First-principles data

## diffusion of the pair of substitutional Si and a vacancy on Ru sites along the Σ5 (210)[001] symmetric tilt grain boundary in CsCl-type RuAl
GGA-PBEsol results
remark: not checked against measurements
diffusion barrier along [001]: 2.65 eV

## titanium silicocarbide (Ti3SiC2) (P63/mmc, no. 194), Be interstitial migration
RPBE on r2SCAN geometries results
remark: not checked against measurements
migration barrier within the (001) plane: 0.83 eV
upper bound on the 3D migration barrier: 4.41 eV
formation energy of the highest transition state for Be migration, referenced to bulk Be: 1.23 eV

## RuSi (Pm-3m), Na migration by the vacancy mechanism, on Ru's site, paired with a vacancy of Ru
PBEsol on r2SCAN geometries results
remark: not checked against measurements; an upper bound; sensitive to the numerical settings; activation energies built on it missed their lab check
barrier to long-range 3D migration: 3.69 eV
highest transition-state energy among the impurity hops, referenced to the ground-state impurity–vacancy complex: 1.34 eV

## diffusion of the pair of substitutional S and a vacancy on Cu sites along the (101)[010] symmetric tilt grain boundary in θ-CuAl2
GGA-PBEsol results
remark: not checked against measurements; the defect's lowest form includes an antisite, and might come apart; a path might leave an antisite behind; a lower structure of the clean boundary exists; a lower path may exist
diffusion barrier along [010]: 1.66 eV
diffusion barrier along [-101]: 1.66 eV
migration barrier along the easiest direction, referenced to bulk: 0.47 eV
migration barrier in the easiest direction minus the bulk's, plus the segregation energy: -0.14 eV

## diffusion of the pair of substitutional Si and a vacancy on Ta sites along the (10-12) twin boundary in WC-type TaN
RPBE results
remark: not checked against measurements
diffusion barrier along [1-210]: 3.20 eV
diffusion barrier along [10-1-1]: 3.94 eV

## tungsten semicarbide (W2C) (P-31m, no. 162), vacancy-mediated Sb diffusion, on the W sublattice, in a pair with one W vacancy
r²SCAN results
remark: not checked against measurements; activation energies built on it missed their lab check
migration barrier within the (001) plane: 3.81 eV
upper bound on the 3D migration barrier: 4.04 eV
highest transition-state energy among the impurity hops, referenced to the ground-state impurity–vacancy complex: 3.81 eV

## RuTi (Pm-3m, no. 221), vacancy-mediated Ta diffusion, begun from Ta on an Ru site and an Ru vacancy, lowest pair configuration with Ta relocated to an Ti site
optB86b-vdW on r2SCAN geometries results
remark: not checked against measurements; an upper bound; activation energies built on it missed their lab check
barrier to long-range 3D migration: 3.57 eV
highest transition-state energy among the impurity hops, referenced to the ground-state impurity–vacancy complex: 1.86 eV

## tantalum hemicarbide (Ta2C) (P-3m1, no. 164), vacancy-mediated Ga diffusion, on the Ta sublattice, in a pair with one Ta vacancy
PBEsol on r2SCAN geometries results
remark: not checked against measurements; activation energies built on it missed their lab check
migration barrier within the (001) plane: 3.61 eV
upper bound on the 3D migration barrier: 5.38 eV
highest transition-state energy among the impurity hops, referenced to the ground-state impurity–vacancy complex: 3.61 eV